Computed values

crystal	functional	remark	sum of migration energy along [1-100] and any defect formation energy [eV]	sum of migration energy along [11-2-6] and any defect formation energy [eV]	activation energy in the easiest direction minus the bulk value [eV]	minimum Qgb plus segregation energy, relative to lattice diffusion [eV]
P diffusion along the symmetric tilt grain boundary of hcp Ru with boundary plane (11-21) and tilt axis [1-100]	r2SCAN	this method missed its lab check	2.96	3.03	-0.66	-1.83